[GGA-PBEsol] cubic PdSb₂ (space group Pa3̄, cubic), Ge atom occupying a Sb lattice site, 6.25% Ge doping: lattice parameter a = 6.436 Å, average distance from the dopant site to its 4 nearest neighbors = 2.623 Å, volume change per atom = -1.190 %
[GGA-PBEsol] orthorhombic TaTiRu₂ (space group Pmma, orthorhombic): lattice parameter a = 4.386 Å, lattice parameter b = 3.056 Å, lattice parameter c = 8.825 Å, ρ_calc = 12.10 g/cm3, average nearest-neighbour interatomic distance = 2.632 Å, minimum atomic pair distance r_min = 2.616 Å
[r²SCAN] monoclinic TaTiGeSi₃ (space group C2, monoclinic) (remark: doubtful: the average over energy may be far from the value at the Fermi level itself, and can even change the other way): density of states within about 0.4 eV of the Fermi energy = 0.272 states/eV per atom
[GGA-PBE] orthorhombic Ni₂CuSn (space group Ama2, orthorhombic), (1 0 0) slab, 6.5-Å-thick slab: average nearest-neighbour interatomic distance = 2.575 Å, film thickness t from the outermost nuclear positions = 4.711 Å, minimum atomic pair distance r_min = 2.524 Å
[LDA (VWN)] hexagonal Ti₃Co₃SiGe₂ (space group P6̄, hexagonal): calculated VBM–CBM gap = 0.00 eV
[r²SCAN] monoclinic TaNbP₂ (space group Cm, monoclinic), neutral H in an interstitial position, 24-atom supercell: maximum change in position of a host atom = 0.038 Å
[HSE06] chalcopyrite BeSiN2 (space group I-42d), (110) surface, 10.1 Å film: electron affinity χ = 3.30 eV
[GGA-PBE] orthorhombic MgZnO₂ (space group Cmmm, orthorhombic), (0 1 0) slab, 11.8-Å-thick slab: average nearest-neighbour interatomic distance = 1.934 Å, film thickness t from the outermost nuclear positions = 10.89 Å, minimum atomic pair distance r_min = 1.910 Å
[r²SCAN] tetragonal ZrTiC₂ (space group P4/mmm, tetragonal): calculated VBM–CBM gap = 0.00 eV
[PBE+D3(BJ)] monoclinic InTe (space group C2/m, monoclinic), (0 1 0) slab, 8.9-Å-thick slab (remark: doubtful: it includes the strain energy of another functional's geometry): surface energy γ = 0.43 J/m2
[GGA-PBEsol] monoclinic Ge₄SnSiN₈ (space group Pm, monoclinic) (remark: doubtful): hole conductivity effective mass (directional harmonic mean) = 4.740 m₀
[GGA-PBEsol] orthorhombic Ta₂O₅ (space group Pbam, orthorhombic), neutral Ta self-interstitial, 28-atom supercell: calculated largest Eg near the Fermi energy = 1.707 eV, calculated HOMO-LUMO gap = 0.000 eV [observed: undoped Ta2O5 (phase not stated): band gap = 3.9 eV]